Computed values

- amorphous InGaZnO4 of low density (5.53 g/cm³), O atom (bonded to 2 In and 2 Zn; 3.37 Å from the defect) at an O vacancy (charge +2; the missing O was bonded to 3 In and 1 Ga; nearest metals In at 1.7 Å, Ga at 2.5 Å, In at 2.5 Å, In at 2.6 Å and Zn at 3.0 Å): r²SCAN (remark: such values missed their lab check; a learned potential made the glass; includes a lasting rearrangement of the glass; the sign means little, as η is near 1) ¹⁷O C_Q 2.31 MHz, EFG tensor asymmetry 0.95